DFT results

Ga-adatom-stabilized clean GaN(000-1)-(2×2) surface, neutral Ge atom on Ga's site, periodic surface cell, 1.05 nm² by r2SCAN+rVV10 (remark: the polar slab has an unscreened field; the reference has a trapped carrier, so it depends on that one's depth) -> Bader charge of the Ge atom (in an adatom's place) 1.32 e, Bader atomic charge of Ge in layer 2 2.06 e, q(Ge), Bader, 4th atomic layer 2.06 e, net Bader charge on the Ge atom in the sixth atomic layer 2.07 e
MgZn7Se8 in F-43m, Ge on Se's site, an ordered alloy, on the 16e site with 4 Zn neighbours at a mean 2.47 Å by DFT (r2SCAN) -> Bader charge on Ge for defect charge state q = +4 0.67 e, Bader charge on Ge for defect charge state q = 0 -0.33 e, Bader charge on Ge for defect charge state q = -2 -0.51 e